First-principles data

[r2SCAN] Ba₄TeI₄ (C2/m): density of states within about 0.2 eV of the Fermi level = 0.435 states/eV per atom
[PBEsol] Hg₃Zn₅S₈ (Pm), neutral Hg on the Zn site (site 2 of 5), 32-atom supercell: calculated widest gap near the Fermi level = 0.660 eV, calculated gap between filled and empty levels = 0.660 eV